Calculated properties

Task: estimate the PBEsol on HSE06 geometries result for a nearest-neighbor N_Si–O_i pair in diamond cubic elemental silicon (charge 0, spin 1/2, about C1 symmetry, nucleus: Si with 3 Si at 2.32 to 2.33 Å, with the most spin).
Answer: net spin on the atom (in its Voronoi cell) 0.431 electrons

Task: estimate the hybrid DFT (HSE06) result for a nearest-neighbor P_Si–v_N pair in beta-trisilicon tetranitride in P6_3/m, #176 (charge -3, spin 1/2, on the N site with 3 Si at a mean 1.74 Å, about Cs symmetry, nucleus: Si with 4 N at 1.72 to 1.74 Å, 4.52 Å from the atom with the most spin, mean of 2 alike) (remark: its atoms moved far from the named sites).
Answer: net spin on the atom (in its Voronoi cell) 0.005 electrons, net s spin on the atom (in its PAW sphere) 0.002 electrons, net p spin on the atom (in its PAW sphere) 0.003 electrons and net d spin on the atom (in its PAW sphere) 0.001 electrons

Q: What does hybrid DFT (HSE06) give for Au_Si in α-quartz silicon(IV) oxide in P3_221, #154 (charge -2, spin 1/2, about C1 symmetry, nucleus: Au with 4 O at 1.97 to 2.38 Å, part of the defect and with the most spin)?
A: The net spin on the atom (in its Voronoi cell) is 0.609 electrons, the net s spin on the atom (in its PAW sphere) is 0.084 electrons, the net p spin on the atom (in its PAW sphere) is 0.018 electrons and the net d spin on the atom (in its PAW sphere) is 0.446 electrons.

Q: What does hybrid DFT (HSE06) give for a nearest-neighbor H_i–H_i pair in monoclinic hafnium(IV) oxide in P2_1/c, #14 (charge +1, spin 1/2, about C1 symmetry, nucleus: Hf with 7 O at 2.05 to 2.24 Å, 3.33 Å from the atom with the most spin) (remark: this charge is never the stable one)?
A: The net spin on the atom (in its Voronoi cell) is 0.032 electrons, the net s spin on the atom (in its PAW sphere) is 0.001 electrons and the net d spin on the atom (in its PAW sphere) is 0.031 electrons.

Task: estimate the r2SCAN on HSE06 geometries result for a nearest-neighbor N_C–v_Si pair in 4H-carborundum (4H polytype, charge 0, spin 3/2, on the hexagonal site of C and the quasi-cubic site of Si, about Cs symmetry, nucleus: Si with 4 C at 1.85 to 1.89 Å, 1.85 Å from the atom with the most spin, mean of 4 alike) (remark: a state with opposed spins is lower; not HSE06's ground state).
Answer: net spin on the atom (in its Voronoi cell) 0.008 electrons